| Compound | System | Method | Remark | Result |
|---|---|---|---|---|
| amorphous Ta2O5 surface with OH at an areal density of 4.7 nm⁻² | C atom (in C4H12N2Ti; bonded to 3 H and N; one of 4 alike) of the adsorbed product of the step O-H* + O-Ti(NMe2)3* → (O)2Ti(NMe2)2* + HNMe2 (earlier: Ti(NMe2)4 binds at O-H and loses NMe2 as HNMe2), coverage 0.79 × 10¹⁴ cm⁻² | r²SCAN ΔSCF on r²SCAN+rVV10 geometries | its lab check passed, but had no case like this; one small patch, and a learned potential made the glass; the surface is metastable, as it has a lower form; the product may have lower forms | binding energy E_b of the carbon 1s level with respect to the vacuum level of the surface without adsorbates (calibrated to one measured line) 289.99 eV |
| hydroxylated (001) face of anatase-phase TiO2 bearing 4.7 terminal OH groups per square nanometer | C atom (bonded to 2 H, O and C) of intact adsorbed BuOH, coverage 0.78 × 10¹⁴ cm⁻² | r²SCAN ΔSCF on r²SCAN+rVV10 geometries | the real surface's full reconstruction is left out | binding energy E_b of the carbon 1s level with respect to the vacuum level of the surface without adsorbates (calibrated to one measured line) 292.09 eV |
| clean Si0.5Ge0.5(100)-p(2×2) with buckled dimers | C atom (bonded to H and 2 C, and to Si of the surface) of intact adsorbed Ru(EtCp)2, coverage 0.82 × 10¹⁴ cm⁻² | PBEsol ΔSCF on r²SCAN+rVV10 geometries | its lab check passed, but had no case like this; one random arrangement of the alloy; partly dissociated, with a bond stretched by over 18% | binding energy E_b of the carbon 1s level with respect to the vacuum level of the surface without adsorbates (calibrated to one measured line) 289.36 eV |
| bare Ir(111) | C atom (in C2H6N; bonded to 3 H and N; one of 2 alike) of the adsorbed product of the step Ti(NMe2)4 → Ti(NMe2)3* + NMe2*, coverage 0.98 per nm² | r²SCAN ΔSCF on r²SCAN+rVV10 geometries | its lab check passed, but had no case like this; the product may have lower forms | E_B(C 1s) (E_F = 0, calibrated to one experimental line) 285.06 eV |
| hydroxylated (-111) face of monoclinic-phase HfO2 bearing 2.3 terminal and 2.3 bridging OH groups per square nanometer | C atom (in C11H19O2; bonded to 3 H and C; one of 6 alike) of reacted 2,2,6,6-tetramethyl-3,5-heptanedione (enol) (split into C11H19O2 (on Hf) and H (on O)), coverage 0.57 × 10¹⁴ cm⁻² | r²SCAN ΔSCF on r²SCAN+rVV10 geometries | its lab check passed, but had no case like this; other products may be lower | binding energy E_b of the carbon 1s level with respect to the vacuum level of the surface without adsorbates (calibrated to one measured line) 289.91 eV |
| hydroxylated hexagonal La2O3(0001), with 10.0 OH per nm² | C atom (bonded to H, N and C; one of 2 alike) of intact adsorbed pyridine, coverage 0.83 per nm² | PBEsol ΔSCF on r²SCAN+rVV10 geometries | its lab check passed, but had no case like this; one of several forms of this termination; the surface is metastable, as it has a lower form; a little less sure, as it converged slowly | binding energy E_b of the carbon 1s level with respect to the vacuum level of the surface without adsorbates (calibrated to one measured line) 290.20 eV |
| bare Co(0001) | C atom (bonded to 2 H, O and C) of intact adsorbed BuOH, coverage 1.19 per nm² | RPBE ΔSCF on r²SCAN+rVV10 geometries | its lab check passed, but had no case like this | E_B(C 1s) (E_F = 0, calibrated to one experimental line) 286.43 eV |
| α-cristobalite SiO2(101) with 4.9 single silanols per nm² | C atom (in C6H17N3Zr; bonded to 3 H and N; one of 5 alike) of the adsorbed product of the step O-Zr(NMe2)3* + O → O-Zr(NMe2)2(NMeCH2)* + OH (earlier: Zr(NMe2)4 binds at O-H and loses NMe2 as HNMe2), coverage 0.61 per nm² | HSE06 ΔSCF on r²SCAN+rVV10 geometries | its lab check passed, but had no case like this; the product may have lower forms | binding energy E_b of the carbon 1s level with respect to the vacuum level of the surface without adsorbates (calibrated to one measured line) 290.73 eV |
| hydroxylated α-Al2O3(0001) (15.3 bridging OH/nm²) | C atom (in a molecule with no bond to the surface; bonded to 2 O and C) of intact adsorbed tBuCOOH, coverage 0.73 × 10¹⁴ cm⁻² | PBEsol ΔSCF on r²SCAN+rVV10 geometries | less sure, as electrons probably drifted into a level that the hole pulls down | binding energy E_b of the carbon 1s level with respect to the vacuum level of the surface without adsorbates (calibrated to one measured line) 292.97 eV |
| clean InP(110) surface | C atom (in C2H5Zn; bonded to 2 H, C and Zn) of the adsorbed product of the step ZnEt2 → ZnEt* + Et*, coverage 0.68 × 10¹⁴ cm⁻² | PBEsol ΔSCF on r²SCAN+rVV10 geometries | its lab check passed, but had no case like this; the product may have lower forms | binding energy E_b of the carbon 1s level with respect to the vacuum level of the surface without adsorbates (calibrated to one measured line) 288.91 eV |
| hydroxylated β-Ga2O3(010), with 5.8 terminal OH and 5.8 bridging OH per nm² | C atom (in C9H21O3Ti; bonded to H, O and 2 C; C-O 1.44 Å, C-C 1.51 to 1.52 Å; one of 2 alike) of the adsorbed product of the step O-H* + Ti(OiPr)4 → O-Ti(OiPr)3* + iPrOH, coverage 0.73 per nm² | HSE06 ΔSCF on r²SCAN+rVV10 geometries | its lab check passed, but had no case like this; the product may have lower forms | binding energy E_b of the carbon 1s level with respect to the vacuum level of the surface without adsorbates (calibrated to one measured line) 291.29 eV |
| Si(100)-(2×1) with two F atoms per dimer, one at each end | C atom (in C2H5O; bonded to 3 H and C) of reacted Si(OEt)4 (split into C6H15FO3Si (with F from the slab, with no bond to the surface) and C2H5O (on Si)), coverage 0.85 × 10¹⁴ cm⁻² | r²SCAN ΔSCF on r²SCAN+rVV10 geometries | its lab check passed, but had no case like this; other products may be lower | binding energy E_b of the carbon 1s level with respect to the vacuum level of the surface without adsorbates (calibrated to one measured line) 290.08 eV |